Within r2SCAN+rVV10, a surface Ni atom (bonded to 4 Si, and to Cl of the adsorbate; 0.2 Å above the adsorbate-free surface's top heavy atom) beside reacted GaCl3 (split into Cl2Ga (on Ni and Si) and Cl (on Si)) on bare NiSi (010) substrate (Pnma axes, b < a, c) (coverage 0.89 per nm²) (remark: the thin slab distorts; the surface is metastable, as it has a lower form; other products may be lower) is found to have a d_min(Ni–Si) of 2.22 Å, a longest Ni-Si bond distance of 2.34 Å and a Ni–Cl bond length to the adsorbate of 2.32 Å.

Within r2SCAN+rVV10, the reaction Ru(tmm)(CO)3 → Ru(tmm)(CO)2* + CO* (Ru(tmm)(CO)3 = tricarbonyl(trimethylenemethane)ruthenium) at a full inhibitor layer of pivalic acid (bound by tBuCOOH → C5H9O2* + ½ H2; 3.4 per nm²), less one molecule per cell, on clean Cu(111) surface (1.48 nm² cell) (remark: not checked against measurements; an unconfirmed saddle; the inhibitors move aside, over an unknown barrier) is found to have an energy of the transition state with respect to the separated reactants of -0.79 eV, a ΔE‡ (from the adsorbed state) of 0.37 eV and an increase in TS energy caused by the inhibitor, relative to the uninhibited surface, each at its best site of -0.03 eV.

The reaction SiH2Cl* + H* → SiH2* + HCl(g) (elimination from an adsorbed fragment; the group's Cl leaves with the other site's H, and its Si atom bonds to that site) at neighbouring atoms of two dimers in one row (Ge-SiH2Cl and Ge-H) on otherwise H-covered Si(001)-2×1 (2.36 nm² cell) was studied in ωB97M-V//r2SCAN+rVV10 (remark: not checked against measurements), where its Ea from the start of the path equals 3.07 eV and its reverse activation energy from the adsorbed products equals 1.26 eV.

Within r2SCAN+rVV10//rev-vdW-DF2, CH₃O adlayer on Al-terminated Al₃Ti(110) (1.4 nm² cell) (remark: not checked against measurements; the surface itself rearranges; may be far too high, as forms that rebuild the surface were set aside) is found to have an average formation energy ΔE_form per adsorbed species at 12.9 adsorbates/nm², with gaseous CH₄, H₂O and H₂ as references of 0.12 eV.

a 180°-twisted SnSe₂ bilayer with AbC AcB stacking (under a vertical pressure of 4 GPa, sites lettered from the bottom, anions in capitals) was studied in LDA (remark: not checked against measurements), where its interlayer spacing d (between the facing atomic planes) equals 2.368 Å, its dipole potential step (upper vacuum relative to lower vacuum) equals 64.3 mV, its interlayer shear mode of rigid layers equals 31.7 cm-1, its out-of-plane rigid-layer mode frequency equals 52.0 cm-1 and its avg. ESP at upper-layer atoms minus avg. ESP at lower-layer atoms equals 72.4 mV.

The reaction SiH2Cl2(g) → SiHCl2* + H* (dissociative adsorption) at two top atoms that surface each other across a trough (bare Si and bare Si) on otherwise hydrogen-terminated Si(110) surface (1.25 nm² cell) was studied in HSE06-D3(BJ)//r2SCAN+rVV10 (remark: r2SCAN+rVV10 missed its lab check on barriers; a barrierless path may exist), where its transition-state energy relative to the adsorbed state equals 0.04 eV, its ETS − E(separated reactants) equals -0.41 eV, its ΔE‡_rev equals 2.13 eV and its effective energy barrier (largest climb from any state to any later state on the path) equals 0.04 eV.

Within ωB97M-V//PBE0-D3(BJ), the gas-phase reaction PH2(OEt) → PH2(OH) + C2H4 (remark: not checked against measurements) is found to have a ΔH‡_298K for a single step of 263.3 kJ mol⁻¹, a Gibbs free energy of activation at 298 K and 1 bar (one step) of 261 kJ mol⁻¹, a Gibbs free energy of activation at 500 K and 1 bar (one step) of 259 kJ mol⁻¹ and a Gibbs free energy of activation at 700 K and 1 bar (one step) of 257 kJ mol⁻¹.

Within a collision-limit estimate on r2SCAN-D4//PBE0-D3(BJ) with Lindemann falloff, the gas-phase reaction Al(Me-amd)(C2H5)2 → Al(Me-amd)(C2H5)(CH2) + CH3 (Me-amd: N,N'-dimethylacetamidinate) (remark: not checked against measurements) is found to have a common logarithm of an upper bound to k in s⁻¹ at 300 °C, N₂ bath gas at 100 Pa of -9.3.

The reaction Si-O + HF → Si-F + H-O of one molecule with one Si-O bond in densified amorphous SiO2 (at one 1.63 Å bond picked as typical, with the attacked Si bonded to 4 O, and the leaving O to 2 Si at an angle of 148° to the bond) was studied in r2SCAN+rVV10 (remark: this method missed its lab check on reaction energies; the glass is a bond-switching model), where its product-state energy with the free molecule plus empty glass as the zero of energy (negative = more stable) equals 0.28 eV.

Within HSE06 ΔSCF on HSE06+D3(BJ) geometries, a W atom (bonded to 5 Se at 2.49 to 2.53 Å and 2 W at 3.09 to 3.11 Å; 2.5 Å from the defect's centre; 3.1 Å into the monolayer WSe2 from the interface) at a Se vacancy (charge 0; 1.6 Å into the monolayer WSe2 from the interface) in a stack of amorphous HfO₂ film on a monolayer of WSe₂ (remark: atoms' shifts narrowly missed their lab check; one small model of the interface) is found to have a W 4f binding energy shift with respect to the same atom without the defect of 0.01 eV.

the aqueous cleavage of the Si-O bond of Si(OSi(OH)3)(OH)2-OSi(OH)3 (a cluster model of SiO2) by HF (3 further explicit waters, etchant at 1 mol/L, associative path) was studied in ωB97M-V/C-PCM//B3LYP-D4 (remark: this method missed its lab check), where its ΔGRC relative to isolated reactants (T = 25 °C) equals 7.5 kJ mol⁻¹, its Gibbs energy of activation Δ‡G for TS1 measured from the isolated reactants (formation of the Si-F bond, 25 °C) equals 57.5 kJ mol⁻¹, its Gibbs energy change from the separated reactants to the first intermediate (adduct) at 25 °C equals 37.3 kJ mol⁻¹, its Gibbs energy ΔG of transition state 2 (transfer of hydrogen) relative to the infinitely separated reactants at 25 °C equals 38.1 kJ mol⁻¹, its free energy of intermediate 2 (an adduct) with respect to the isolated reactants at 25 °C equals 30.6 kJ mol⁻¹ and its relative Gibbs energy of TS3 (Si-O scission, 25 °C, separated reactants = 0) equals 30.2 kJ mol⁻¹.

Co at an interstitial site in baddeleyite (ZrO₂) was studied in DD-RSH-CAM (remark: a lower state may be missing; less sure for a partly filled d or f shell; a charge may not be stable; the carriers may be the host's own; this method missed its lab check), where its (3+/4+) CTL above the VBM equals 0.09 eV and its (3+/4+) CTL below the CBM equals 6.20 eV.

CH₂CO(ads) → CHCO(ads) + H(ads) on the Ru(101̄5) surface was studied in rev-vdW-DF2 (remark: this method missed its lab check), where its reaction barrier measured from the adsorbed reactant equals 0.44 eV and its TS energy vs. gas-phase reactant equals -1.94 eV.

Within r2SCAN+rVV10//rev-vdW-DF2, an adlayer of AlCl on Co(0001) (0.85 nm² cell) (remark: not checked against measurements; lies above a mixture of thinner and denser layers in rev-vdW-DF2; its magnetic state may differ from rev-vdW-DF2's) is found to have an average binding energy per adsorbate at 4.7 per nm², with negative meaning bound of -3.11 eV.

the reaction NiCp(NO)* → Ni(cyclo[CCHCHCHCH])(NO)* + H* on Si-terminated NiSi2(111) was studied in harmonic transition-state theory on RPBE//rev-vdW-DF2 (remark: the barrier may be too low, as DFT didn't follow the whole path), where its 200 °C forward rate constant, log10(k/s⁻¹) equals -0.6, its 300 °C forward rate constant, log10(k/s⁻¹) equals 1.7, its 400 °C forward rate constant, log10(k/s⁻¹) equals 3.4, its base-10 logarithm of the per-site reverse rate constant in s⁻¹ at 300 °C and unit coverages equals 0.4 and its log10 of the reaction probability per gas-surface collision at 300 °C equals -14.2.

An O atom (neighbours Ga at 1.85 Å (which has 3 O), Ga at 1.86 Å (4 O), Ga at 1.97 Å (5 O); 2.99 Å from the defect) at an O vacancy (charge +1; the missing O was bonded to 4 Ga; nearest metals Ga at 1.9 Å, Ga at 2.2 Å, Ga at 2.3 Å, Ga at 2.4 Å and Ga at 3.5 Å) in amorphous ternary oxide containing indium and gallium in a mole ratio of 1 to 5 was studied in r²SCAN (remark: a learned potential made the glass; it may ionize in a larger cell; this form is never the stable one in HSE06), where its spin-up minus spin-down s-electron count in the atomic PAW sphere equals 0.007 electrons and its p-orbital spin population in the atom's PAW sphere equals 0.033 electrons.

LuOs₂Si₂ [No. 139] ((100) top surface, current in that plane and perpendicular to [010], single crystal with fully diffuse surfaces) was studied in r2SCAN + a Boltzmann size-effect model (remark: not checked against measurements; its bulk resistivity comes from a calculation that missed its lab check), where its square-wire resistivity at 295 K and 5 nm linewidth equals 32.8 μΩ-cm, its square-wire resistivity at 295 K and 10 nm linewidth equals 24.7 μΩ-cm and its square-wire resistivity at 295 K and 20 nm linewidth equals 20.8 μΩ-cm.

One NO molecule in hydrogenated amorphous carbon (a-C:H) with 36% H (modelled as C96H54) (at one cell's bottleneck, centred 1.7 Å from the nearest atom of the undisturbed glass, closest contact N to H 1.81 Å) was studied in r2SCAN+rVV10 (remark: not checked against measurements; the glass is a bond-switching model; the search can miss sites where the gas takes an electron or reacts), where its permeation energy barrier ΔE_perm (top of the easiest pathway through the glass, with the free gas as zero) equals 0.73 eV, its diffusion energy barrier ΔE_diff (top of the easiest pathway through the glass, with the lowest-energy site as zero) equals 1.20 eV and its ZPVE contribution to the permeation energy barrier equals 0.05 eV.

arsenic-doped 4H-SiC (P6_3mc) with [As_C] = 7.6×10²⁰ cm⁻³ (1.56% of that sublattice) (periodic array of neutral dopants, site beside 4 Si (hexagonal), at the undoped r2SCAN lattice, site symmetry 3m, no spin-orbit coupling) was studied in HSE06 on r2SCAN geometries (remark: this method missed its lab check; another form is close in energy, and other methods may prefer it), where its Drude effective mass in the c direction of the dopant-free host with the same number of electrons in rigid bands equals 0.559 m₀ and its optical effective mass for E ⊥ c (pure host, rigid bands, equal electron count) equals 0.364 m₀.

gaseous Ta(NtBu)F3 (name: (tert-butylimido)trifluorotantalum) was studied in B2GP-PLYP-D3(BJ)//ωB97X-D3(BJ) (remark: not checked against measurements), where its VIE equals 9.93 eV, its IE_ad equals 9.32 eV, its EA_adiab equals 0.55 eV and its E(neutral) − E(anion) at the anion's equilibrium geometry equals 1.91 eV.

The band of the Ge-O stretch of OH bonded to Ge (one mode per cell) at the reacting site before the step O-H* + MoO2Cl2 → O-MoO2Cl* + HCl on (2×1)-reconstructed Ge(100) surface with each dimer capped by one OH and one H and all OH on the same side of the row (1.3 nm² cell) was studied in rev-vdW-DF2, where its harmonic frequency equals 610 cm-1.

aniline adsorbed on clean Pd(111) (coverage 0.95 per nm², intact) was studied in r2SCAN+rVV10, where its surface deformation energy equals 0.15 eV, its adsorbate deformation energy equals 1.08 eV, its interaction energy of the strained adsorbate and surface in the distortion/interaction analysis equals -3.88 eV and its non-local van der Waals contribution to the adsorption energy equals -0.78 eV.

Within rev-vdW-DF2//r2SCAN+rVV10, the etch step *OH + *OH → *O + H2O(g) (H2O forming from OH and a neighbouring OH; once the site has reacted with 2 HF) on clean surface of amorphous HfO₂ (1.19 nm² cell) (remark: not checked against measurements; one patch of a glass that a learned potential made; other bonds change too; the initial surface may have a lower form) is found to have a reaction energy to separated products at the most favourable site found of 0.95 eV.

antipolar Pbca-Hf₀.₅Zr₀.₅O₂ with 9.38% of the host cations replaced by silicon (stress-free, one quasi-random Zr15Hf14Si3O64 cell) was studied in r2SCAN+rVV10 (remark: not checked against measurements), where its energy relative to the polar orthorhombic Pca2_1 phase equals 23.0 meV per formula unit.

Within HSE06 ΔSCF, a C atom (bonded to 1 C at 1.64 Å and 3 Si at 1.90 to 1.93 Å; 2.6 Å from the defect's centre; 1.3 Å into the 4H-SiC from the interface at the Si face (0001) of 4H-SiC) at a regular C-C bond with added H (charge +1; 0.2 Å into the 4H-SiC from the interface at the Si face (0001) of 4H-SiC) in a stack of model 4 of SiO₂ on polar 4H-SiC surfaces (remark: atoms' shifts narrowly missed their lab check; one small model of the interface; the passivant doesn't stay bonded at the defect) is found to have a C 1s binding energy shift with respect to the same atom without the defect of 0.43 eV.

Within r2SCAN+rVV10, the reaction MoCl5 → MoCl4* + Cl* at a full inhibitor layer of pyridine (bound by pyridine → C5H4N* + ½ H2; 4.6 per nm²), less one molecule per cell, on clean Mo(110) surface (1.54 nm² cell) (remark: not checked against measurements) is found to have a final-state energy with products adsorbed, relative to reactants at infinite separation of -3.24 eV.

polar orthorhombic (Pca21) Hf0.5Zr0.5O2 with Al on 6.25% of the cation sites, Gd on 6.25% of the cation sites and compensating vacancies on 3.12% of the O sites (stress-free, one quasi-random Hf14Zr14Al2Gd2O62 cell, single domain, axis 1 the long one and 3 along the polarization as counted from fluorite) was studied in r2SCAN+rVV10 (remark: not checked against measurements), where its stiffness coefficient C44 equals 56 GPa, its stiffness coefficient C55 equals 56 GPa and its stiffness coefficient C66 equals 90 GPa.

The reaction O-H* + AlMe3 → O-AlMe2* + CH4 (first ligand exchange) on hydroxylated α-Al2O3(0001), with 15.3 bridging OH per nm² (1.37 nm² cell) was studied in ωB97M-V//r2SCAN+rVV10 (remark: r2SCAN+rVV10 missed its lab check on barriers), where its transition-state energy relative to the adsorbed state equals 0.96 eV, its ETS − E(separated reactants) equals -0.75 eV and its reverse activation energy from the adsorbed products equals 2.03 eV.

Within ωB97M-V/C-PCM//B3LYP-D4, the aqueous cleavage of the Ga-As bond of Ga(OH)2(H2O)-AsH2 (a cluster model of GaAs) by OH⁻ (1 further explicit water, etchant at 1 mol/L, an alternative to the lowest path found, hydrolysis) (remark: this method missed its lab check; the metal has fewer neighbors than in many solids, so may react far more easily than its film; the metal may hold too few waters; with so few waters the separated reactants lie too high, so the etchant seems too reactive; ωB97M-V's barriers on metals are below measured ones) is found to have an effective activation Gibbs energy at 25 °C (maximum rise above the lowest preceding minimum, reactants included) of 155.4 kJ mol⁻¹.

Within LAK + Landauer transport, an interstitial carbon impurity at the asymmetric Σ75 (3 4̄ 0)/(2 1̄1 10) grain boundary with 52.2° misorientation in NiAl (CsCl structure) (site ranked 56 of 108 from the most stable by a learned potential, 0.81 solute atoms per nm²) (remark: the same calculation in r2SCAN missed its lab check on pure metals' clean boundaries; may not be converged) is found to have a ΔγGB (specific resistance change from the clean GB) of 0.142 fΩ m², an area-specific resistance of 0.919 fΩ m², a mean electron reflection probability for incidence from the (3 4̄ 0) grain of 48.3 %, a mean electron reflection probability for incidence from the (2 1̄1 10) grain of 48.9 % and an area-normalized Landauer conductance of 0.5289 ×10¹⁵ S/m².

Within rev-vdW-DF2, adsorbed CH₃Br on β-phase Mo₂N(001) with a mixed Mo–N termination is found to have a smallest bond length between Br of the adsorbate and Mo of the surface of 2.66 Å, a C-H bond length of the adsorbed species of 1.09 Å and a C-Br bond length of the adsorbed species of 2.01 Å.

Ti-site Re in free-standing TiS₃ single layer was studied in HSE (remark: such sites, shapes and spins missed their lab check), where its total magnetic moment (spin only) in charge state +1 equals 0.0 μB, its d(Re–S) to the nearest neighbour at q = +1 equals 2.43 Å, its atomic charge of Re by Bader partitioning, total charge +1 equals 1.29 e, its total magnetic moment (spin only) in charge state -1 equals 0.0 μB, its d(Re–S) to the nearest neighbour at q = -1 equals 2.36 Å and its atomic charge of Re by Bader partitioning, total charge -1 equals 1.13 e.